Calculations on Ti_Nb in B-Nb₂O₅ (No. 15) with DFT-r2SCAN yield a Ti–O nearest-neighbour bond length for charge +3 of 1.82 angstrom, a magnitude of the Ti displacement from its lattice site for defect charge +3 of 0.47 angstrom, a Ti–O nearest-neighbour bond length for charge +2 of 1.85 angstrom and a magnitude of the Ti displacement from its lattice site for defect charge +2 of 0.52 angstrom. With DFT-HSE06, we obtain for Ti_Hf in HfO₂ (No. 29) a Ti–O nearest-neighbour bond length for charge +2 of 1.86 angstrom, a magnitude of the Ti displacement from its lattice site for defect charge +2 of 0.36 angstrom, a Ti–O nearest-neighbour bond length for charge 0 of 1.86 angstrom, a magnitude of the Ti displacement from its lattice site for defect charge 0 of 0.08 angstrom, a Ti–O nearest-neighbour bond length for charge -1 of 2.02 angstrom and a magnitude of the Ti displacement from its lattice site for defect charge -1 of 0.07 angstrom. Calculations on Ti on Hf's site in HfZrO4 (Cmmm) with DFT-HSE06 (remark: this charge state isn't settled) yield a Ti–O nearest-neighbour bond length for charge +2 of 1.83 angstrom, a magnitude of the Ti displacement from its lattice site for defect charge +2 of 0.32 angstrom, a Ti–O nearest-neighbour bond length for charge 0 of 1.97 angstrom, a magnitude of the Ti displacement from its lattice site for defect charge 0 of 0.02 angstrom, a Ti–O nearest-neighbour bond length for charge -1 of 2.05 angstrom and a magnitude of the Ti displacement from its lattice site for defect charge -1 of 0.00 angstrom. With DFT-r2SCAN, we obtain for Ti_La in hexagonal La₂O₃ (No. 164) a Ti–O nearest-neighbour bond length for charge -4 of 1.97 angstrom, a magnitude of the Ti displacement from its lattice site for defect charge -4 of 0.47 angstrom, a Ti–O nearest-neighbour bond length for charge -5 of 1.98 angstrom and a magnitude of the Ti displacement from its lattice site for defect charge -5 of 0.48 angstrom. With DD-RSH-CAM, we obtain for interstitial Ti in Cu2O (Pn-3m) (remark: this charge state isn't settled) a Ti–O nearest-neighbour bond length for charge +3 of 1.97 angstrom. With DFT-r2SCAN, we obtain for Ti_Be in wurtzite BeO a Ti–O nearest-neighbour bond length for charge -1 of 1.98 angstrom, a magnitude of the Ti displacement from its lattice site for defect charge -1 of 0.24 angstrom, a Ti–O nearest-neighbour bond length for charge -4 of 1.93 angstrom and a magnitude of the Ti displacement from its lattice site for defect charge -4 of 0.47 angstrom.